DFT results

| crystal | symmetry | system | functional | remark | result |
|---|---|---|---|---|---|
| LiCu3 | Pmm2 | on the lattice of PdCu3 | HISS | doubtful | Fermi-surface average of v_F 9.771 10⁵ m/s |
| kotulskite (PdTe) | - | -0.75% [0001] uniaxial strain | GGA-PBEsol | doubtful | Fermi-surface average of v_F 5.929 10⁵ m/s |
| orthorhombic Zr3Zn | Pmmm, orthorhombic | - | GGA-PBEsol | doubtful | Fermi-surface average of v_F 2.823 10⁵ m/s |
| cubic HfAuZnIn | F-43m, cubic | - | HSE | doubtful | Fermi-surface average of v_F 5.362 10⁵ m/s |
| Ag2In | R3m | - | HSE | doubtful | Fermi-surface average of v_F 12.17 10⁵ m/s |
| tetragonal Ti2Rh | I4/mmm, tetragonal | under biaxial strain of -3.6% in the (001) plane, other dimensions fixed | SG4 | - | Fermi-surface average of v_F 4.922 10⁵ m/s; energy difference ΔE with respect to the unstrained lattice 58.87 meV atom⁻¹; average in-plane stress (σ_xx + σ_yy)/2 (tensile > 0) -18.02 GPa |
| tetragonal ZrS | P4/nmm, tetragonal | (110) in-plane biaxial strain of +1.6% | optB88-vdW | doubtful | Fermi-surface average of v_F 4.399 10⁵ m/s |
| trigonal La2Cu | P-3m1, trigonal | - | SCAN | doubtful | Fermi-surface average of v_F 3.183 10⁵ m/s |